First-principles data

We ran r2SCAN+rVV10 with HSE06 band edges on a Li2O (111) [Fm-3m]/LaInO3 (110) [Pnma] stack and found that its VBO (Li2O relative to LaInO3) is 0.06 eV and its CBO (Li2O relative to LaInO3) is 2.38 eV.
When I-42d ZnSnAs2(110) on I-42d CdSnP2(110) is calculated with r2SCAN+rVV10 with dielectric-dependent hybrid r2SCAN band edges (remark: not checked against measurements), the VBO (ZnSnAs2 relative to CdSnP2) is 0.44 eV and the CBO (ZnSnAs2 relative to CdSnP2) is -0.23 eV.